KTcF8 [P4/nmm] by r2SCAN => mean Bader atomic volume of potassium 19.6 Å³, mean Bader atomic volume of technetium 7.4 Å³, mean Bader atomic volume of fluorine 13.0 Å³
Y5Al2Ge [I4/mcm] by r2SCAN => mean Bader atomic volume of yttrium 19.9 Å³, mean Bader atomic volume of aluminum 34.1 Å³, mean Bader atomic volume of germanium 39.6 Å³
cubic VCoNiZn [F-43m] by r2SCAN => mean Bader atomic volume of vanadium 9.8 Å³, mean Bader atomic volume of cobalt 12.7 Å³, mean Bader atomic volume of nickel 12.9 Å³, mean Bader atomic volume of zinc 11.4 Å³
orthorhombic Sr2RhPtSn4 [Amm2] by r2SCAN => mean Bader atomic volume of strontium 19.7 Å³, mean Bader atomic volume of rhodium 23.4 Å³, mean Bader atomic volume of platinum 26.8 Å³, mean Bader atomic volume of tin 27.3 Å³
orthorhombic MgCd2ZnO4 [Imma] by r2SCAN => mean Bader atomic volume of magnesium 4.8 Å³, mean Bader atomic volume of cadmium 13.3 Å³, mean Bader atomic volume of zinc 9.0 Å³, mean Bader atomic volume of oxygen 12.4 Å³
triclinic C32H26Mn2N4O10 [P-1] by r²SCAN+rVV10 => mean Bader atomic volume of nitrogen 13.4 Å³, mean Bader atomic volume of hydrogen 5.6 Å³, mean Bader atomic volume of manganese 11.2 Å³, mean Bader atomic volume of carbon 9.1 Å³, mean Bader atomic volume of oxygen 16.8 Å³
Tm2NiAs2 [P63/mmc] by r2SCAN => mean Bader atomic volume of thulium 15.2 Å³, mean Bader atomic volume of nickel 14.8 Å³, mean Bader atomic volume of arsenic 26.7 Å³
tetragonal ScRhIrSi2 [I-4m2] by r2SCAN => mean Bader atomic volume of scandium 11.3 Å³, mean Bader atomic volume of rhodium 18.5 Å³, mean Bader atomic volume of iridium 22.6 Å³, mean Bader atomic volume of silicon 12.5 Å³
monoclinic Ba6Pt2AsI3 [C2/m] by r²SCAN+rVV10 => mean Bader atomic volume of barium 29.9 Å³, mean Bader atomic volume of platinum 43.0 Å³, mean Bader atomic volume of arsenic 45.6 Å³, mean Bader atomic volume of iodine 53.0 Å³
monoclinic Cs6ZnFeO5 [Cm] by r²SCAN+U+rVV10 => mean Bader atomic volume of cesium 34.0 Å³, mean Bader atomic volume of zinc 15.5 Å³, mean Bader atomic volume of iron 17.2 Å³, mean Bader atomic volume of oxygen 17.8 Å³
alpha-FeSO4 [Cmcm] by r²SCAN+U => mean Bader atomic volume of iron 10.5 Å³, mean Bader atomic volume of sulfur 3.4 Å³, mean Bader atomic volume of oxygen 14.4 Å³
monoclinic RbMgMnCl6 [C2] by r²SCAN+U+rVV10 => mean Bader atomic volume of rubidium 28.5 Å³, mean Bader atomic volume of magnesium 5.4 Å³, mean Bader atomic volume of manganese 9.5 Å³, mean Bader atomic volume of chlorine 31.6 Å³